Zn₄Ba₃Si₄ (space group #71) | DFT (r2SCAN) | mean Bader basin volume V_Bader of Ba: 26.8 Å3 | mean Bader basin volume V_Bader of Zn: 19.0 Å3 | mean Bader basin volume V_Bader of Si: 26.5 Å3
AgSr₂Ge₂ (space group #12) | DFT (r2SCAN) | mean Bader basin volume V_Bader of Sr: 20.6 Å3 | mean Bader basin volume V_Bader of Ag: 27.0 Å3 | mean Bader basin volume V_Bader of Ge: 32.7 Å3
AlRu₄Ge₃ (space group #123) | DFT (r2SCAN) | mean Bader basin volume V_Bader of Ru: 16.7 Å3 | mean Bader basin volume V_Bader of Al: 5.2 Å3 | mean Bader basin volume V_Bader of Ge: 11.9 Å3
MnCdCu₂S₄ (space group #121) | DFT (r2SCAN) | mean Bader basin volume V_Bader of Cu: 13.3 Å3 | mean Bader basin volume V_Bader of Cd: 19.4 Å3 | mean Bader basin volume V_Bader of Mn: 12.5 Å3 | mean Bader basin volume V_Bader of S: 24.9 Å3
Zn7Ga3 (space group C2/m) | DFT (r2SCAN) | mean Bader basin volume V_Bader of Zn: 15.1 Å3 | mean Bader basin volume V_Bader of Ga: 17.1 Å3
RbHgFe2I8 (space group P1) | r2SCAN+U+rVV10 | mean Bader basin volume V_Bader of Rb: 29.0 Å3 | mean Bader basin volume V_Bader of Hg: 26.2 Å3 | mean Bader basin volume V_Bader of Fe: 15.1 Å3 | mean Bader basin volume V_Bader of I: 50.4 Å3
Ti₂MnSbO₈ (space group #65) | r2SCAN+U | mean Bader basin volume V_Bader of Mn: 7.6 Å3 | mean Bader basin volume V_Bader of Ti: 6.9 Å3 | mean Bader basin volume V_Bader of Sb: 8.9 Å3 | mean Bader basin volume V_Bader of O: 12.5 Å3
Cd₂TeSe (space group #115) | r2SCAN+rVV10 | mean Bader basin volume V_Bader of Cd: 23.4 Å3 | mean Bader basin volume V_Bader of Te: 43.4 Å3 | mean Bader basin volume V_Bader of Se: 35.5 Å3